{"compound": "[Ti(H₂O)₆]3+ in water", "system": "S = 1/2 state in an octahedral environment", "method": "ωB97M-V/SMD//B3LYP-D4 with no outer waters", "Wiberg bond order from Ti to water": 0.42}